DFT results

[r2SCAN] Sc2Ti2O7 (C2/m), (110) surface, ending in O over O and Sc: outer atoms move out from slab middle (O) = -0.04 Å